Formula  Symmetry  System  Functional  Result
tetragonal ZrTiN$_{2}$  P4/mmm, tetragonal  SL with (m, n) = (1, 1)  PBE  average DOS within approximately ±0.4 eV of the Fermi level 0.434 states/eV per atom
Ga$_{2}$SeS  -  two-dimensional (2D) nanosheet, parallel bilayer, Se-on-S stacking  LDA  interlayer binding energy E$_{b}$ of the two sheets 0.076 J/m²
Th2N2BrCl  P21/m  2 + 2 superlattice  r²SCAN  electron effective mass 0.71 m_0
SrZnF4  P4/mmm  -  PBEsol+D3(BJ)  electron effective mass 0.47 m_0